Within perturbation theory (r2SCAN), Zn2SnSb2I2 in P-4m2 (temperature: 600, bands: hse06, carriers: electrons, doping: 19) is found to have an ε<sub>∞</sub> (AMSET input) of 8.0.
Within perturbation theory (r2SCAN), WZ aluminum arsenide (temperature: 300, bands: hse06, carriers: holes, doping: 19) is found to have an ε<sub>∞</sub> (AMSET input) of 8.2.
Within perturbation theory (r2SCAN+U), Cu2 O2 Rb1 Tl1 in P-4m2 (temperature: 300, bands: hse06, carriers: holes, doping: 19) is found to have an ε<sub>∞</sub> (AMSET input) of 4.8.
wurtzite gallium phosphide (temperature: 300, bands: hse06, carriers: holes, doping: 19) was studied in perturbation theory (r2SCAN), where its ε<sub>∞</sub> (AMSET input) equals 9.2.
Within perturbation theory (r2SCAN), Ag2InGaTe4 in I-4 (temperature: 900, bands: hse06, carriers: holes, doping: 19) is found to have an ε<sub>∞</sub> (AMSET input) of 9.8.
Within perturbation theory (r2SCAN), YGeSbTe4 in Pnma (temperature: 900, bands: hse06, carriers: holes, doping: 19) is found to have an ε<sub>∞</sub> (AMSET input) of 17.0.
As1 Bi2 In2 Na2 Sb5 in P2<sub>1</sub>/m (temperature: 600, bands: hse06, carriers: electrons, doping: 19) was studied in perturbation theory (r2SCAN), where its ε<sub>∞</sub> (AMSET input) equals 13.7.
Within perturbation theory (r2SCAN), Hg1 Sb3 Zn2 in P2<sub>1</sub>/c is found to have an ε<sub>∞</sub> (AMSET input) of 23.9.
CsInSb3As in P1 (temperature: 600, bands: hse06, carriers: electrons, doping: 19) was studied in perturbation theory (r2SCAN), where its ε<sub>∞</sub> (AMSET input) equals 9.9.
Ba1 Bi1 Cd1 Na1 in F-43m (temperature: 300, bands: hse06, carriers: holes, doping: 19) was studied in perturbation theory (r2SCAN), where its ε<sub>∞</sub> (AMSET input) equals 27.4.
Within perturbation theory (r2SCAN), silicon carbide in R-3m (temperature: 900, bands: hse06, carriers: holes, doping: 19) is found to have an ε<sub>∞</sub> (AMSET input) of 7.2.
Within perturbation theory (r2SCAN), ordered Hg<sub>0.5</sub>Zn<sub>0.5</sub>Te in Pna2<sub>1</sub> is found to have an ε<sub>∞</sub> (AMSET input) of 9.9.
Within perturbation theory (r2SCAN), HgAs2 in P-3m1 is found to have an ε<sub>∞</sub> (AMSET input) of 11.1.
rhombohedral indium(III) oxide (temperature: 900, bands: hse06, carriers: electrons, doping: 19) was studied in perturbation theory (r2SCAN), where its ε<sub>∞</sub> (AMSET input) equals 4.5.
Au1 Cd1 Cu1 Si1 Te4 in I-4 (temperature: 300, bands: hse06, carriers: electrons, doping: 19) was studied in perturbation theory (r2SCAN), where its ε<sub>∞</sub> (AMSET input) equals 12.3.
ordered Sn<sub>0.5</sub>Si<sub>0.5</sub> in F-43m (temperature: 600, bands: hse06, carriers: electrons, doping: 19) was studied in perturbation theory (r2SCAN), where its ε<sub>∞</sub> (AMSET input) equals 14.7.
Within perturbation theory (r2SCAN), ordered Sn<sub>0.5</sub>Ge<sub>0.5</sub>Te in R3m (temperature: 600, bands: hse06, carriers: electrons, doping: 19) is found to have an ε<sub>∞</sub> (AMSET input) of 17.4.
Au3 Cu1 O6 in P1 (temperature: 900, bands: hse06, carriers: electrons, doping: 19) was studied in perturbation theory (r2SCAN), where its ε<sub>∞</sub> (AMSET input) equals 9.7.
Within perturbation theory (r2SCAN), Cu2AuTaTe4 in P-42m (temperature: 900, bands: hse06, carriers: electrons, doping: 19) is found to have an ε<sub>∞</sub> (AMSET input) of 9.2.
ordered InAs<sub>0.25</sub>P<sub>0.75</sub> in P-43m was studied in perturbation theory (r2SCAN), where its ε<sub>∞</sub> (AMSET input) equals 10.3.
ordered Sn<sub>0.5</sub>Ge<sub>0.5</sub>S in P2<sub>1</sub>/m was studied in perturbation theory (r2SCAN), where its ε<sub>∞</sub> (AMSET input) equals 11.8.
Within perturbation theory (r2SCAN), Sr2SbI in R-3m (temperature: 900, bands: hse06, carriers: electrons, doping: 19) is found to have an ε<sub>∞</sub> (AMSET input) of 5.8.
Within perturbation theory (r2SCAN), tetraarsenic trisulfide in R3m (temperature: 600, bands: hse06, carriers: holes, doping: 21) is found to have an ε<sub>∞</sub> (AMSET input) of 5.8.
Ge2 Li1 Sb1 Te4 in R3m (temperature: 600, bands: hse06, carriers: holes, doping: 19) was studied in perturbation theory (r2SCAN), where its ε<sub>∞</sub> (AMSET input) equals 27.9.
Ga2 K1 Na1 Sb8 in Pmn2<sub>1</sub> (temperature: 600, bands: hse06, carriers: electrons, doping: 19) was studied in perturbation theory (r2SCAN), where its ε<sub>∞</sub> (AMSET input) equals 13.1.
Ba2 Mo1 O6 Zn1 in Fm-3m (temperature: 900, bands: hse06, carriers: electrons, doping: 19) was studied in perturbation theory (r2SCAN+U), where its ε<sub>∞</sub> (AMSET input) equals 4.9.
zinc monoarsenide in P2<sub>1</sub>/c (temperature: 300, bands: hse06, carriers: electrons, doping: 19) was studied in perturbation theory (r2SCAN), where its ε<sub>∞</sub> (AMSET input) equals 15.2.
Al1 Hg1 In1 Se4 in I-4 was studied in perturbation theory (r2SCAN), where its ε<sub>∞</sub> (AMSET input) equals 7.0.
Ba1 Bi2 Mg2 in P-3m1 (temperature: 900, bands: hse06, carriers: holes, doping: 19) was studied in perturbation theory (r2SCAN), where its ε<sub>∞</sub> (AMSET input) equals 10.6.
Within perturbation theory (r2SCAN), Ca3 Sb4 Zn3 in I-43d (temperature: 300, bands: hse06, carriers: electrons, doping: 19) is found to have an ε<sub>∞</sub> (AMSET input) of 19.0.
Within perturbation theory (r2SCAN), β-silver bismuth selenide is found to have an ε<sub>∞</sub> (AMSET input) of 18.7.
Within perturbation theory (r2SCAN), Ag1 Au1 Ge1 Se3 in Cc (temperature: 600, bands: hse06, carriers: electrons, doping: 19) is found to have an ε<sub>∞</sub> (AMSET input) of 8.1.